First-principles data

| Compound | Space group | Functional | Result |
|---|---|---|---|
| RhPt<sub>2</sub>Al<sub>3</sub> | P4/mmm, tetragonal | r²SCAN | states at Fermi level with spin-orbit coupling 0.34 per eV per atom; cohesive energy with spin-orbit coupling 5.40 eV/atom |
| ScHf3C2Se2 | P3m1 | r²SCAN | states at Fermi level with spin-orbit coupling 0.32 per eV per atom |